Computed values

r2SCAN+SOC predicts that trigonal EuMg<sub>2</sub>OsH<sub>8</sub> (space group P-3m1) has a MAE per unit volume of -0.90 MJ/m³ and a magnetocrystalline anisotropy energy of -0.68 meV per magnetic atom.
r2SCAN+SOC predicts that Fe3GaAl (space group R-3m) has a MAE per unit volume of 0.41 MJ/m³, a magnetocrystalline anisotropy energy of 0.058 meV per magnetic atom, an anisotropy field B<sub>a</sub> of 0.94 T, a magnetic hardness parameter √(K/(μ₀M_s²)) of 0.65 and a theoretical (BH)_max of 240 kJ/m³.
r2SCAN+SOC predicts that SrEuGe2N4 (space group I-4) has a MAE per unit volume of -0.23 MJ/m³ and a magnetocrystalline anisotropy energy of -0.16 meV per magnetic atom.
r2SCAN+SOC gives tetragonal HfCo<sub>4</sub>As<sub>2</sub> (space group P4<sub>2</sub>/mnm) a MAE per unit volume of 0.77 MJ/m³ and a magnetocrystalline anisotropy energy of 0.11 meV per magnetic atom.
r2SCAN+SOC gives rhombohedral LiBi<sub>2</sub>MnO<sub>6</sub> (space group R3) a MAE per unit volume of -1.58 MJ/m³ and a magnetocrystalline anisotropy energy of -1.2 meV per magnetic atom.
r2SCAN+SOC predicts that orthorhombic NaLi<sub>2</sub>MnO<sub>4</sub> (space group Pmn2<sub>1</sub>) has a MAE per unit volume of 0.0032 MJ/m³ and a magnetocrystalline anisotropy energy of 0.0018 meV per magnetic atom.
r2SCAN+SOC gives orthorhombic Sc<sub>2</sub>MnFe<sub>2</sub> (space group Pmmn) a MAE per unit volume of 0.12 MJ/m³ and a magnetocrystalline anisotropy energy of 0.021 meV per magnetic atom.
r2SCAN+SOC predicts that MoSiP3O11 (space group R-3c) has a MAE per unit volume of -0.22 MJ/m³ and a magnetocrystalline anisotropy energy of -0.29 meV per magnetic atom.
r2SCAN+SOC gives hexagonal ScFe<sub>6</sub>Ge<sub>6</sub> (space group P6/mmm) a MAE per unit volume of -0.32 MJ/m³ and a magnetocrystalline anisotropy energy of -0.059 meV per magnetic atom.
r2SCAN+SOC predicts that CrCo5P (space group P4/mmm) has a MAE per unit volume of -0.23 MJ/m³ and a magnetocrystalline anisotropy energy of -0.019 meV per magnetic atom.
r2SCAN+SOC predicts that orthorhombic HfFeIr (space group Imma) has a MAE per unit volume of 0.30 MJ/m³ and a magnetocrystalline anisotropy energy of 0.088 meV per magnetic atom.
r2SCAN+SOC gives Nb3MoMn2 (space group P4/mmm) a MAE per unit volume of -0.16 MJ/m³ and a magnetocrystalline anisotropy energy of -0.046 meV per magnetic atom.
r2SCAN+SOC gives Mn5Fe5Si6 (space group Amm2) a MAE per unit volume of 0.078 MJ/m³, a magnetocrystalline anisotropy energy of 0.0094 meV per magnetic atom, an anisotropy field B<sub>a</sub> of 0.13 T and a theoretical (BH)_max of 142 kJ/m³.
r2SCAN+SOC predicts that tetragonal Y<sub>2</sub>Co<sub>3</sub>P<sub>4</sub> (space group P-4m2) has a MAE per unit volume of 0.023 MJ/m³ and a magnetocrystalline anisotropy energy of 0.0064 meV per magnetic atom.
r2SCAN+SOC predicts that tetragonal Ni<sub>12</sub>Al<sub>3</sub>Ge (space group P4/mmm) has a MAE per unit volume of 0.022 MJ/m³ and a magnetocrystalline anisotropy energy of 0.0022 meV per magnetic atom.
r2SCAN+SOC gives tetragonal Fe<sub>2</sub>Al<sub>3</sub> (space group I4/mmm) a MAE per unit volume of 0.23 MJ/m³ and a magnetocrystalline anisotropy energy of 0.045 meV per magnetic atom.
r2SCAN+SOC predicts that tetragonal MnFe<sub>2</sub>Rh<sub>3</sub> (space group P4/mmm) has a MAE per unit volume of -0.20 MJ/m³ and a magnetocrystalline anisotropy energy of -0.034 meV per magnetic atom.
r2SCAN+SOC gives orthorhombic Fe<sub>2</sub>Rh<sub>3</sub>Si (space group Cmmm) a MAE per unit volume of 0.13 MJ/m³, a magnetocrystalline anisotropy energy of 0.032 meV per magnetic atom, an anisotropy field B<sub>a</sub> of 0.27 T, a magnetic hardness parameter √(K/(μ₀M_s²)) of 0.34 and a theoretical (BH)_max of 204 kJ/m³.
r2SCAN+SOC gives Nb4FeBi2 (space group I4/mcm) a MAE per unit volume of 0.27 MJ/m³ and a magnetocrystalline anisotropy energy of 0.24 meV per magnetic atom.
r2SCAN+SOC gives monoclinic FeRhAs (space group P2<sub>1</sub>/m) a MAE per unit volume of 0.14 MJ/m³ and a magnetocrystalline anisotropy energy of 0.036 meV per magnetic atom.
r2SCAN+SOC predicts that Fe6Zn2C (space group P4/mmm) has a MAE per unit volume of 1.16 MJ/m³, a magnetocrystalline anisotropy energy of 0.12 meV per magnetic atom, an anisotropy field B<sub>a</sub> of 1.8 T, a magnetic hardness parameter √(K/(μ₀M_s²)) of 0.73 and a theoretical (BH)_max of 547 kJ/m³.
r2SCAN+SOC gives VCr3As4 (space group P2/m) a MAE per unit volume of 0.042 MJ/m³ and a magnetocrystalline anisotropy energy of 0.0089 meV per magnetic atom.
r2SCAN+SOC predicts that tetragonal MnCo<sub>5</sub>Al<sub>4</sub> (space group P4/mmm) has a MAE per unit volume of -0.13 MJ/m³ and a magnetocrystalline anisotropy energy of -0.031 meV per magnetic atom.
r2SCAN+SOC gives orthorhombic Mn<sub>3</sub>Zn<sub>5</sub> (space group Cmmm) a MAE per unit volume of 0.080 MJ/m³, a magnetocrystalline anisotropy energy of 0.019 meV per magnetic atom, an anisotropy field B<sub>a</sub> of 0.52 T, a magnetic hardness parameter √(K/(μ₀M_s²)) of 0.82 and a theoretical (BH)_max of 30 kJ/m³.
r2SCAN+SOC predicts that tetragonal WMoNi<sub>14</sub> (space group P4/mmm) has a MAE per unit volume of -0.48 MJ/m³ and a magnetocrystalline anisotropy energy of -0.13 meV per magnetic atom.
r2SCAN+SOC gives orthorhombic Fe<sub>2</sub>AuO (space group Ima2) a MAE per unit volume of 0.050 MJ/m³ and a magnetocrystalline anisotropy energy of 0.0083 meV per magnetic atom.
r2SCAN+SOC gives Ti2CoNiPt2Zn2 (space group P-4m2) a MAE per unit volume of -0.23 MJ/m³ and a magnetocrystalline anisotropy energy of -0.16 meV per magnetic atom.
r2SCAN+SOC gives orthorhombic La<sub>2</sub>Co<sub>9</sub>Al (space group Cmmm) a MAE per unit volume of 0.0054 MJ/m³ and a magnetocrystalline anisotropy energy of 0.0007 meV per magnetic atom.
r2SCAN+SOC gives MgMn2Pd9 (space group P4/mmm) a MAE per unit volume of -0.36 MJ/m³ and a magnetocrystalline anisotropy energy of -0.20 meV per magnetic atom.
r2SCAN+SOC predicts that monoclinic CuCrHfS<sub>4</sub> (space group P2/m) has a MAE per unit volume of 0.024 MJ/m³ and a magnetocrystalline anisotropy energy of 0.019 meV per magnetic atom.
r2SCAN+SOC predicts that tetragonal VFeRh<sub>4</sub>Zn<sub>2</sub> (space group P4/mmm) has a MAE per unit volume of 0.0025 MJ/m³ and a magnetocrystalline anisotropy energy of 0.0017 meV per magnetic atom.
r2SCAN+SOC predicts that CrRh2Ir (space group Ama2) has a MAE per unit volume of 1.88 MJ/m³ and a magnetocrystalline anisotropy energy of 0.64 meV per magnetic atom.